First-principles data

Cu2ZnTiS4 (space group I-42m) by HSEsol => volume per atom 18.5 Å³/atom
HoCuO3 (space group Pnma) by r2SCAN+U => volume per atom 12.1 Å³/atom
Ga3GeAs3 (space group R3) by r2SCAN => volume per atom 22.9 Å³/atom
TlFeO2 (space group Pnma) by r2SCAN+U => volume per atom 16.8 Å³/atom
MgMo2C3 (space group P63/mmc) by PBEsol => volume per atom 10.4 Å³/atom
YBeSi (space group P63/mmc) by PBEsol => volume per atom 17.0 Å³/atom
CrTi3O3N3 (space group R3) by r2SCAN => volume per atom 10.2 Å³/atom
HgZn2Sb3 (space group P21/c) by r2SCAN => volume per atom 27.3 Å³/atom